Computed values

[DFT-HSE06] O_i near Al2O3/Ga-terminated GaAs(001), 1.0 Å into the amorphous Al2O3 from interface 2, the lower cation-terminated (001) face of GaAs against Al2O3, bonded to 1 Al + 2 Ga at charge +2, bonded to 1 Al + 2 Ga at charge -2 (remark: one site in one model; the defect moves or rebonds away from this site; its depth differs with its charge): net spin polarization N↑ − N↓ in charge state +2 = 0.00 μ_B, O–Al bond length, the shortest bond of the O atom, in charge state +2 = 1.748 Å, IAO charge on the oxygen atom (q = +2) = -0.81 e
[DFT-r2SCAN] amorphous Ga-Zn-O with Ga:Zn = 1:1, Ga atom (bonded to 4 O; 3.49 Å from the defect) at interstitial H (charge -1; as H on metal; nearest metals Zn at 1.7 Å, Zn at 1.8 Å, Ga at 3.0 Å, Ga at 3.1 Å and Ga at 3.1 Å) (remark: such values missed their lab check; a learned potential made the glass; usually not the lowest form at this charge): ⁷¹Ga quadrupolar coupling constant C_Q = 13.1 MHz, EFG tensor asymmetry = 0.53
[DD-PBE0 on HSE06 geometries] wurtzite gallium nitride in #186, nitrogen–iron defect pair (N_{i}–Fe_{Ga}), charge +2, spin 2, about C1 symmetry, nucleus: Ga with 4 N at 1.94 to 1.97 Å, 3.26 Å from the atom with the most spin (remark: may be spin-contaminated; the isotropic part lacks core polarization): ⁶⁹Ga isotropic hyperfine coupling = 7.13 MHz, ⁶⁹Ga anisotropic hyperfine parameter b (A∥ = a + 2b) = 1.52 MHz
[rev-vdW-DF2] Ti(cyclo[CCHCHCHCH])(N(CH3)2)3 adsorbed on Si/Ti-terminated C54-TiSi2(131) (axes a < b < c) (remark: an adsorbate's ring lies on the surface, and has nearly left its metal; some starts fell apart, so it may be short-lived): closest Ti(ads)–Si(surf) contact = 2.90 Å, shortest bond from adsorbate Ti to surface Ti = 3.07 Å, closest N(ads)–Ti(surf) contact = 2.12 Å, closest C(ads)–Ti(surf) contact = 2.34 Å, length of the longest Ti-N bond within the adsorbed species = 2.11 Å, length of the longest C-N bond within the adsorbed species = 1.48 Å
[HISS] Si-site vacancy in the interface region of SiO2 on a 4H-SiC(1-100) substrate, 0.2 Å deep in the 4H-SiC at interface 2, bonded to 3 C atoms and 1 O atoms (remark: one site in one model; one charge is only metastable; the same calculation in HSE06 missed its lab check): ε(-3/-4) − E_VBM, 4H-SiC = 4.22 eV
[DFT-r2SCAN] alumina (Al2O3) in #167, (01-12) cleavage through a layer of substitutional Sc on Al sites, corundum-type structure, 2.05 Sc per nm² or 1 per 2 primitive cells of the plane, neutral cell, cut between atomic planes 1.35 Å apart, with O outermost on both sides: tensile stress across the cleavage plane when rigidly opened by 2.2 Å = 3.84 GPa
[r2SCAN on HSE06 geometries] baddeleyite-type hafnium oxide, tungsten–tin defect pair (WHf–SnHf), charge +1, spin 1/2, about C1 symmetry, nucleus: W with 7 O at 1.93 to 2.21 Å, part of the defect and with the most spin: net unpaired spin inside the atomic Voronoi polyhedron = 0.734 electrons
[DD-r2SCAN] diamond cubic silicon, zinc–zinc defect pair (ZnSi–ZnSi), total magnetic moment 2 μB for q = 0 and 1 μB for q = -1 (remark: the spin is unsure; such barriers missed their lab check, and real ones can be far lower): Marcus barrier for hole capture in charge state -1 = 0.32 eV
[rev-vdW-DF2] clean Ir(111), ordered monolayer of the phosphonic acid C18H39O3P (R-PO(OH)2 → RPO3* + H2, R = octadecyl), packing density 3.93 molecules/nm², 1 per supercell (remark: this kind of calculation missed its lab check): z_max(molecules) − z_max(uncoated surface), excluding H atoms = 19.2 Å
[rev-vdW-DF2//r2SCAN+rVV10] OH-terminated α-cristobalite SiO2(101) with 4.9 OH nm⁻² as single silanols, reaction O-Si(OEt)3* + H2O2 → O-Si(OEt)2(OOH)* + EtOH (co-reactant's ligand exchange; following O-H* + Si(OEt)4 → O-Si(OEt)3* + EtOH; the grafted Si is bonded to one O of the surface), A_cell = 1.63 nm² (remark: r2SCAN+rVV10 missed its lab check on barriers; a lower path may exist): E_act (adsorbed reactants → TS) = 1.08 eV, energy of the transition state with respect to the infinitely separated reactants = 0.44 eV, backward activation energy from the adsorbed product complex = 0.81 eV, overall energy barrier including desorption (largest rise from any state to a subsequent one) = 1.11 eV
[HSE06 on r2SCAN+rVV10 geometries] polar orthorhombic (Pca21) HfO2 with Y on 12.5% of the cation sites and compensating vacancies on 3.12% of the O sites, (111) film at 0% biaxial strain, one quasi-random Hf28Y4O62 cell, uniform polarization reversal with oxygen crossing the cation planes, through Pbcm: computed band gap (at the transition state) = 4.98 eV
[DFT-r2SCAN] 4H-silicon carbide in #186, tungsten substitutional on carbon (WC), 4H structure, W relaxed to an interstitial-like position next to the vacant hexagonal carbon site, defect charge +2: interatomic distance between W and the 3rd through 4th nearest of the carbon atoms neighboring it or its unrelaxed position = 2.41 Å, radial force constant for the 3rd to 4th shortest W–C contacts (counting C atoms neighbouring W or its unrelaxed site) = 3.5 eV/Å², interatomic distance between W and the 4th through 5th closest of the silicon atoms adjacent to it or to its unrelaxed position = 2.49 Å, W–Si bond-stretching force constant (4th to 5th closest Si atoms among the neighbours of W and of its original site) = 8.3 eV/Å², W–Si distance (6th nearest Si among the neighbors of W and of its original site) = 3.30 Å, stretching constant k(W–Si) for the 6th nearest Si among atoms neighboring W or its starting site = -2.5 eV/Å²
[RPBE] Ru diffusion along the coincidence interface of Cu(111) with Ti(0001), matched at 4:3 surface cells, rotated by 30°, Ti strained by -0.6% and -0.6% (remark: the same calculation in r2SCAN missed its lab check; an idealized interface; metastable, as the host can rebuild around the defect; the defect probably lies lower away from the interface): Ru interstitial(cy) energy relative to the Ru ground-state configuration there = 1.06 eV
[rev-vdW-DF2] reaction Rh(acac)(CO)2* → Rh(CH3C(O)CHC(CH2)O)(CO)2* + H* on Rh(211) precovered with 1.7 acac per nm², 1.78 nm² cell, acac: acetylacetonate (remark: this method missed its lab check on clean surfaces' barriers; it binds differently on the clean surface): transition-state energy relative to that on the clean surface, both referenced to the gas phase = 1.52 eV
[HSE06 on r2SCAN geometries] amorphous In-Ga oxide (In:Ga = 2:1), O atom (bonded to 1 In and 2 Ga; 3.03 Å from the defect) at an O vacancy (charge +2; the missing O was bonded to 2 In and 1 Ga; nearest metals Ga at 2.0 Å, In at 2.3 Å, In at 2.6 Å, Ga at 2.9 Å and Ga at 3.7 Å) (remark: such values missed their lab check; a learned potential made the glass): nuclear quadrupole coupling constant C_Q of ¹⁷O = 5.43 MHz
[r2SCAN with semicore states] amorphous In-Zn-O with In:Zn = 1:2, O atom (bonded to 2 In and 2 Zn at 1.96 to 2.25 Å), quenched structure 5, no defects (remark: such values missed their lab check; a learned potential made the glass): nuclear quadrupole coupling constant C_Q of ¹⁷O = -3.57 MHz